Simulation summary

[r²SCAN+U] AgCoF3 (C2/c, monoclinic): net magnetic moment = 0.00 μB per atom
[HSEsol] Cu2PdCl4 (P-1), no spin: computed least direct gap = 1.70 eV, density = 3.99 g/cm³
[r²SCAN] Os2VGa (Fm-3m, cubic): volume = 13.6 Å³ per atom
[r²SCAN+rVV10] MnIr2Se4 (Fd-3m): density = 8.62 g/cm³, energy above competing phases = 43 meV/atom, cohesive energy = 4.70 eV/atom